| compound | space group | system | theory | remark | result |
|---|---|---|---|---|---|
| Cd3Na2Se2S2 | Cmm2 | - | PET-OMAD-S (machine-learned potential) | - | ΔHf -0.69 eV per atom |
| ZrTiO4 (zirconium titanate) | C2/m | (100) facet, 5.1 Å film | SevenNet-0 (machine-learned potential) | - | E_surf 1.00 J/m^2 |
| Ga3AlP4 | P-43m | Hg_Ga defect, 8.33% Hg | PBE | - | lattice constant a 5.528 Å; average nearest-neighbor distance at the 4-coordinate dopant site 2.526 Å; change in cell volume per atom 1.253 % |
| Au3Bi | Pmmn | (100) surface, 11.6 Å film | PBE+D4 | doubtful | density of states within about 0.2 eV of the Fermi energy 0.364 states/eV per atom |
| NiPt3S4 | Pmmm | (110) facet, 14.9 Å film | PBE | - | EA 5.30 eV |
| thortveitite-type scandium digermanate | C2/m | - | PBE | - | volume 12.8 A^3/atom |
| SnSi3C4 | R3m | Bi_Sn defect, 1 in 4 | PBEsol | - | calculated largest energy gap near the Fermi level 0.458 eV; calculated occupied-unoccupied gap 0.000 eV |
| PdPtGeSi | Pmn2_1 | (100) facet, 3.6 Å film | PBE | - | density of states within about 0.2 eV of the Fermi energy 0.577 states/eV per atom |